With r2SCAN, we obtain for tetragonal MgPtCu2 (P4/mmm, No. 123) a volumetric mass density of 10.62 g/cm3, a mean nearest-neighbour distance of 2.664 Å, a cell length a of 3.768 Å, a lattice parameter c of 3.816 Å and an average distance from the Pt site to its 12 nearest neighbors of 2.676 Å.
Calculations on trigonal Si7Ge9 (P3m1, No. 156) (+0.8% uniaxial strain along [0001]) with WC yield a strain energy E_s of 0.743 meV atom⁻¹ and a tension-positive uniaxial stress of 1.399 GPa.
With EAM (force field), we obtain for delta-Al3Ni2 a wavenumber of the lowest-lying optical phonon at the Brillouin zone centre (negative if imaginary) of 179.1 cm⁻¹.
With PET-OMAD-S+D3(BJ) (machine-learned potential), we obtain for tetragonal BaMgZrSe4 (P4/nbm, No. 125) a B_0 of 29 GPa.
With PBEsol, we obtain for tetragonal Ba4CuZn (P4/mmm, No. 123) a wavenumber of the lowest-lying optical phonon at the Brillouin zone centre (negative if imaginary) of 24.44 cm⁻¹, a phonon-limited in-plane resistivity ρ_ab at 300 K of 55.24 micro-ohm cm, a c-axis ρ_e-ph at 300 K of 91.36 micro-ohm cm, a λ_ep of 0.607 and an electron mean free path at 300 K of 3.026 nm.
With r2SCAN, we obtain for monoclinic Ca3Pb6BiSb2 (C2/m, No. 12) a B_0 of 43 GPa.
With HSE06, we obtain for hexagonal NbIrP (P-62m, No. 189) a calculated energy band gap of 0.00 eV.
Calculations on HfTiMnAu (P4mm) with r2SCAN yield a calculated energy band gap of 0.00 eV.
Calculations on monoclinic SnPbS4 (P21/c, No. 14) with PBEsol yield a B_0 of 40 GPa.
With rVV10, we obtain for monoclinic TlCdFBr2 (P21/m, No. 11) (-1% biaxial strain in the (001) plane) a wavenumber of the lowest-lying optical phonon at the Brillouin zone centre (negative if imaginary) of 34.16 cm⁻¹.
Calculations on triclinic RbScZnBr3Cl3 (P1, No. 1) with r²SCAN+rVV10 (remark: doubtful) yield an electron effective mass of 1.73 m₀.
Calculations on orthorhombic Ca2MgAsSb (Cmc21, No. 36) (at 2 GPa) with revM11 yield a calculated minimum vertical band gap of 6.350 eV.
With PBEsol, we obtain for tetragonal SrCdWMoO8 (I-4, No. 82) a static dielectric constant ε_0 of 13.6.
Calculations on zinc-blende AlP (F-43m) (-3% biaxial strain in the (111) plane) with r2SCAN yield a mean atomic volume of 19.7 Å³ per atom.
With r2SCAN, we obtain for tetragonal BSi2As (I-42d, No. 122) (remark: doubtful: the gap is so narrow that the bands may be inverted) an electron effective mass of 0.29 m₀.
Calculations on trigonal Ti3TaGe2 (P-3m1, No. 164) with PBEsol yield a ρ(300 K) of 46.7 micro-ohm cm.
Experiment gives SiC (P63mc) a Debye temperature of 1300 K (4H, 300 K). With PBEsol, we obtain for 4H-SiC (started as P63mc) a Debye temperature from elastic wave velocities of 1144 K.
With HSE06, we obtain for trigonal Cd3Hg2Zn3S8 (P3m1, No. 156) (at 1.5 GPa) a (V − V_0)/V_0 of -2.247 %.
With PBEsol, we obtain for tetragonal CaMg2NP (P4/mmm, No. 123) a wavenumber of the lowest-lying optical phonon at the Brillouin zone centre (negative if imaginary) of -128.5 cm⁻¹.
Calculations on Cs6OTe2 (P-3m1) with PBEsol+D3(BJ) yield a mean atomic volume of 38.0 Å³ per atom.
Calculations on Laves phase CsBi2 (Fd-3m) with MACE-MPA-0 (machine-learned potential) yield an E_form of -0.29 eV per atom.
Calculations on triclinic Au2InGaSeTe3 (P1, No. 1) (at 6 GPa) with PET-OMat-S (machine-learned potential) yield a wavenumber of the lowest-lying optical phonon at the Brillouin zone centre (negative if imaginary) of 25.56 cm⁻¹.
Calculations on orthorhombic Tl2Au2Se3S (Amm2, No. 38) (+2.4% uniaxial strain along [010], other dimensions held) with HISS (remark: doubtful) yield a calculated minimum vertical band gap of 1.503 eV.
Calculations on tetragonal RbSrBi (P4/nmm, No. 129) with HLE17 yield an electron effective mass of 0.22 m₀.